* NiPd3 (P6_3/mmc), (0001) facet, 8.8 Å film: SCAN+rVV10 workfunction 5.0 eV
* Al2MoRh3 (P4/mmm), (110) facet, 4.0 Å film: vdW-DF-cx workfunction 4.6 eV
* BaRh4Sn6 (I-42m), (001) facet, 9.6 Å film: vdW-DF3-opt2 workfunction 4.4 eV
* Y3Cu (P4/mmm), (110) surface, 12.2 Å film: r2SCAN+SOC workfunction 2.9 eV